PBEsol run on cerium-doped tetragonal ZrO2 (space group P42/nmc) with clustered, neighbouring dopants occupying 12.5% of the cation sites, Zr28Ce4O64 supercell, cell shape and volume relaxed to zero stress (remark: the same calculation in r2SCAN+rVV10 missed its lab check) finished: mean static dielectric constant at fixed strain = 51.7, minimum principal static dielectric constant (clamped, constant strain) = 21.7, middle eigenvalue of the static dielectric tensor at fixed strain = 66.4, largest principal static relative permittivity ε^S = 67.1
LAK ΔSCF on r2SCAN geometries run on a-InGaZnO4 (cooling rate 270 K/ps), Ga atom (neighbours O at 1.81, 1.84 and 1.94 Å; H at 1.54 Å; nearest metal In at 2.94 Å; 1.54 Å from the defect) at an O vacancy holding one H (charge -1; as H on metal; the missing O was bonded to 2 In and 1 Ga; nearest metals In at 1.8 Å, Ga at 2.1 Å, In at 2.4 Å, In at 3.5 Å and Ga at 3.5 Å) (remark: not checked against measurements; a learned potential made the glass; it may ionize in a larger cell; metals trap two of the electrons, and in HSE06 such forms are almost never as stable as charge +1; without the cell's charged background, about 0.2 eV higher per unit of positive charge) finished: ΔEB(Ga 2p) with respect to the pristine-film Ga average = -0.35 eV
PBEsol run on Ruddlesden-Popper Sr2TiO4 with 2 La for Sr and 2 Na for Sr in 4 formula units, lowest arrangement found, stress-free, space group Cmm2, the ideal Ruddlesden-Popper cell's axes a ≤ b (remark: the same calculation in r2SCAN+rVV10 missed its lab check) finished: soft-mode wavenumber along a = 146 cm⁻¹, soft-mode frequency ωs in the b direction = 160 cm⁻¹, soft-mode wavenumber along c = 144 cm⁻¹, relative contribution of the soft mode to the lattice dielectric constant along a = 0.13, fractional soft-mode contribution to ε_ion along b = 0.22, soft-mode fraction of the ionic dielectric constant along c = 0.12
LAK on r2SCAN geometries run on In-Ga-Zn oxide (amorphous, 1:1:4 metal atomic ratio), O atom (bonded to 1 In and 3 Zn; 2.79 Å from the defect) at an O vacancy holding one H (charge -1; as H on metal; the missing O was bonded to 1 In, 1 Ga and 1 Zn; nearest metals Ga at 2.0 Å, In at 2.1 Å, Zn at 2.4 Å, In at 3.2 Å and Zn at 3.5 Å) (remark: such values missed their lab check; a learned potential made the glass; it may ionize in a larger cell; metals trap two of the electrons, and in HSE06 such forms are almost never as stable as charge +1) finished: NQCC C_Q for ¹⁷O = -0.63 MHz
RPBE run on Al3 Ti1 (space group No. 139), Ti_i, Al3Ti-type structure (remark: not checked against measurements; its lowest form is Ti on Al's site plus Al interstitial) finished: effective E_f of the defect in stoichiometric material at 300 °C = 3.32 eV, binding energy Eb (positive if bound) for Ti on Al's site and Al interstitial = 0.04 eV
binary-encounter-Bethe (BEB) theory on Hartree-Fock orbitals with an ωB97M-V threshold run on gaseous Ti(OtBu)2, name: bis(tert-butoxo)titanium (remark: not checked against measurements; Hartree-Fock's electronic state may differ from DFT's) finished: Maxwellian-averaged ionization rate coefficient at an electron temperature of 2 eV = 8.8e-16 m³/s, Maxwellian-averaged ionization rate coefficient at an electron temperature of 3 eV = 5.4e-15 m³/s, Maxwellian-averaged ionization rate coefficient at an electron temperature of 5 eV = 3.3e-14 m³/s, Maxwellian-averaged ionization rate coefficient at an electron temperature of 10 eV = 1.8e-13 m³/s
r2SCAN run on Mo at the Σ11 [1-10] symmetric tilt grain boundary with (113) boundary plane in fcc Ir, substitutional (Ir replaced), solute loading 8.16 atoms per nm² (remark: the solute's site lies off the boundary plane) finished: nearest-neighbour Mo–Ir spacing (minimum) = 2.64 Å, d_min(Mo-Mo) = 2.72 Å, q_Bader(Mo solute) = 1.02 e, dilation normal to the GB plane relative to the clean GB = 0.05 Å
r2SCAN with HSE06 band edges run on tetragonal BaTiO3 (space group No. 99), Si_O, site 1b, first coordination shell 2 × Ti, average site–Ti distance 2.05 Å (remark: the perfect host is probably unstable at 0 K; such peaks were too low in GaN) finished: peak emission energy Eem for hole capture at charge +2 (if radiative) = 2.13 eV
rev-vdW-DF2//r2SCAN+rVV10 run on bare Cu(111), reaction TaCl5 → TaCl4* + Cl* at a full inhibitor layer of aniline (bound by aniline → C6H6N* + ½ H2; 5.4 per nm²), less one molecule per cell,, 1.48 nm² cell (remark: not checked against measurements; from a constrained structure, not a true saddle; the top may be a constrained point on the way into the layer) finished: ETS relative to the separated reactants = 1.84 eV, surface reaction barrier starting from the adsorbed state = 2.27 eV, shift of the transition-state energy by the inhibitor, inhibited less uninhibited surface, each at its best site = 2.59 eV
B3LYP-D4/C-PCM run on second transition state in the aqueous cleavage of the Si-N bond of Si(NHSiH3)2F-NHSiH3 (a cluster model of silicon nitride) by NH2OH (by its O), 3 further explicit waters, etchant at 1 mol/L, associative path; at this point: H transfer finished: silicon–nitrogen separation along the bond to the leaving group = 1.728 Å, abs(ν_imag) = 267 cm⁻¹
scalar-relativistic Hartree-Fock run on pair of neutral Te and Bi atoms in vacuum, lowest electronic state found, unrestricted calculation (remark: unlike r2SCAN's) finished: net number of unpaired electrons at 0.6 Å = 3, net number of unpaired electrons at 0.7 Å = 3, net number of unpaired electrons at 0.8 Å = 5
r2SCAN+rVV10 run on clean (100)-oriented TiN surface, reaction [C2H3O2]* + Hf(NMe2)4 → NMe2* + [C2H3O2]Hf(NMe2)3* (Hf(NMe2)4 = tetrakis(dimethylamido)hafnium) at a full inhibitor layer of acetic acid (bound by AcOH → C2H3O2* + ½ H2; 5.6 per nm²), less one molecule per cell,, 1.78 nm² of surface per supercell finished: qB(reacting Ti, TS) from Bader charge analysis = 2.00 e, qB(reacting O, TS) from Bader charge analysis = -1.30 e, qB(reacting Hf, TS) from Bader charge analysis = 2.50 e, qB(reacting N, TS) from Bader charge analysis = -1.20 e
rev-vdW-DF2//r2SCAN+rVV10 run on amorphous Si3N4 with 4.3 NH2 and 4.3 NH per 100 Å² of surface, reaction N-H* + Ru(tmm)(CO)3 → N-Ru(CO)3(tmm·H)* (Ru(tmm)(CO)3 = tricarbonyl(trimethylenemethane)ruthenium) at a full inhibitor layer of methanesulfonic acid (bound by MeSO3H + NH2* → CH3SO3* + NH3; 3.4 per nm²), 1.16 nm² of surface per supercell (remark: not checked against measurements; its edge-sharing tetrahedra may be unusually reactive; one patch of a glass that a learned potential made; the slab has a lower form) finished: adsorbed-product state energy with respect to the isolated reactants = 1.10 eV
transition-state theory on r2SCAN+rVV10 run on α-cristobalite SiO2(101) with 4.9 single silanols per nm², reaction O-Hf(OMe)3* + H → O-Hf(OMe)2* + MeOH (ligand's removal by a hydrogen atom; following O-H* + Hf(OMe)4 → O-Hf(OMe)3* + MeOH; the grafted Hf is bonded to one O and one OH of the surface), 1.63 nm² cell (remark: not checked against measurements; the products lie above the transition state) finished: log10 of the reaction rate per free site in s⁻¹ from the gas at 1 Torr and 100 °C = 0.0, log10 of the reaction rate per free site in s⁻¹ from the gas at 1 Torr and 200 °C = 1.0, log10 of the reaction rate per free site in s⁻¹ from the gas at 1 Torr and 300 °C = 1.7, log10 of the reaction rate per free site in s⁻¹ from the gas at 1 Torr and 400 °C = 2.1
r2SCAN + Boltzmann transport with a constant relaxation time run on Ca1 Ga1 Ge1 (space group No. 194), structure optimized with r2SCAN (remark: this method missed its lab check on Hall coefficients for a constant mean free path; the mean Hall coefficient's sign depends on the scattering that is assumed; so anisotropic that a polycrystal's value can lie far from the mean) finished: low-field Hall coefficient R0 for H ∥ a at T = 295 K = 0.684 ×10⁻¹⁰ m³/C, initial slope dρ_H/dB of the ordinary Hall resistivity at 295 K for B ∥ c (negative if electron-like) = 19.5 ×10⁻¹⁰ m³/C, ordinary RH at 295 K (low-field limit, directional average, negative if electron-like) = 6.95 ×10⁻¹⁰ m³/C
r2SCAN+rVV10 run on O adatom on a bare GaSb(110) slab, adsorbate density 0.63 nm^-2 finished: minimum O-Sb distance between adsorbate O and surface Sb = 1.98 Å, minimum O-Ga distance between adsorbate O and surface Ga = 1.79 Å
RPBE//rev-vdW-DF2 run on Ni5 P4 (space group No. 186) (remark: not checked against measurements) finished: ΔGf(200 °C) in the harmonic approximation, relative to solid Ni and black P = -0.459 eV atom⁻¹, ΔGf(300 °C) in the harmonic approximation, relative to solid Ni and black P = -0.458 eV atom⁻¹, ΔGf(400 °C) in the harmonic approximation, relative to solid Ni and black P = -0.457 eV atom⁻¹
rev-vdW-DF2 run on adsorbed Ru atom on C-covered Ru(0001) (C coverage 3.9 nm⁻²), slab area 1.02 × 10⁻¹⁴ cm² per cell (remark: this method missed its lab check on clean surfaces; the search may have missed a lower arrangement of the layer) finished: formation energy relative to Ru(s) = 1.50 eV, change in E_ads with respect to the pristine surface (positive = less strongly bound) = 0.16 eV
B2GP-PLYP-D3(BJ)//ωB97X-D3(BJ) run on the gas-phase dissociative electron attachment e⁻ + WO2(OEt)2 → WO2(OEt)⁻ + OEt (remark: not checked against measurements; a structure keeps a stray imaginary mode) finished: thermodynamic threshold energy at 0 K = 2.79 eV
ωB97M-V//ωB97X-D3(BJ) run on gaseous AuO, name: gold monoxide finished: oxygen 2p content of the orbital containing the added electron in the relaxed negative ion = 86 %, gold 5d content of the orbital containing the added electron in the relaxed negative ion = 9 %, fraction of the relaxed anion's excess-electron orbital outside the occupied free-atom shells = 5 %, excess-electron orbital RMS radius (optimised anion) = 1.3 Å
rev-vdW-DF2 run on sublimation 1/2 Al2(C2H6NO)2(Et)4(s) → AlC6H16NO(g) (C2H6NO has SMILES NCC[O-]), molecular solid crystallizing in P21/c, primitive cell containing 2 formula units (remark: this method missed its lab check on differences between like compounds; probably too high, as the crystal has no thermal expansion or disorder) finished: molar sublimation entropy Δ_subS_m(298 K, 1 bar) = 239 J/(mol K)
r2SCAN run on ferroelectric orthorhombic ZrO2, Mg_i finished: nearest-neighbour Mg–O distance, charge state +1 = 1.90 Å, nearest-neighbour Mg–O distance, charge state 0 = 1.89 Å
PBEsol + Kubo-Greenwood run on Al3 V1 (space group No. 139), random distribution of V on the Al sublattice, D022 structure, 6.2 per 100 lattice sites, or 8% of the Al sites, begun with parallel moments, atoms at rest, averaged over directions, two spin channels in parallel (remark: not checked against measurements; spin mixing could raise it; unreliable and perhaps mostly an artifact, as the method gives even the perfect crystal a sizable resistivity; the host has few or slow carriers, so it may be off severalfold) finished: residual (zero-temperature) resistivity = 348 μΩ·cm, residual resistivity per unit defect concentration = 56 μΩ cm per % of sites
HSE06 on r2SCAN geometries run on amorphous In-Ga-Zn oxide (In:Ga:Zn = 4:2:3), In atom (bonded to 6 O at 2.16 to 2.25 Å), defect-free, quenched sample 5 (remark: such values missed their lab check, which had only other elements; a learned potential made the glass) finished: ¹¹⁵In quadrupole coupling C_Q (eQV_zz/h) = -96 MHz